DFT results

Cd4HgSeTe4 (I-4m2) / Stillinger-Weber (force field) / softest optical mode frequency at q = 0 (negative if unstable): 37.34 cm⁻¹
Pb6SSe5 (C2/m), (100) in-plane biaxial strain of -0.5% / HSE06 / softest optical mode frequency at q = 0 (negative if unstable): 10.13 cm⁻¹
Cu3AsS4 (P-43m), +1% strain applied along the [110] axis / r2SCAN / softest optical mode frequency at q = 0 (negative if unstable): 78.07 cm⁻¹
Hf2SnS2Se4 (P3m1), +1% strain applied along the [11-20] axis / rVV10 / softest optical mode frequency at q = 0 (negative if unstable): 17.43 cm⁻¹
InGa2Al3Sb6 (P3m1), at 2 gigapascals / PBEsol / softest optical mode frequency at q = 0 (negative if unstable): 25.42 cm⁻¹
Sr2Au (I4/mcm) / PBEsol / softest optical mode frequency at q = 0 (negative if unstable): 20.49 cm⁻¹ / phonon-induced electrical resistivity parallel to the basal plane at 300 K: 37.30 μΩ-cm / phonon-limited resistivity along the c axis at 300 K: 33.94 μΩ-cm / electron-phonon coupling constant λ: 0.342 / electron mean free path λ (300 K): 6.025 nm
GeIrF6 (R-3) / r2SCAN / softest optical mode frequency at q = 0 (negative if unstable): 125.6 cm⁻¹
NiO2 (nickel dioxide) (P63mc), (0001) in-plane biaxial strain of +0.75% / HSE06+D3 / softest optical mode frequency at q = 0 (negative if unstable): 25.38 cm⁻¹
Ti4CoSi (I422) / MACE-MPA-0 (machine-learned potential) / softest optical mode frequency at q = 0 (negative if unstable): 80.55 cm⁻¹
Nb2CSi (Pmn21) / PBEsol / softest optical mode frequency at q = 0 (negative if unstable): 130.5 cm⁻¹ / electron-phonon coupling constant λ: 0.385 / electron mean free path λ (300 K): 5.432 nm
Nb2CrFe (Fm-3m) / r2SCAN / softest optical mode frequency at q = 0 (negative if unstable): 230.0 cm⁻¹
NaCrTiS4 (Cm), at 10 gigapascals / HSE06 / softest optical mode frequency at q = 0 (negative if unstable): 113.0 cm⁻¹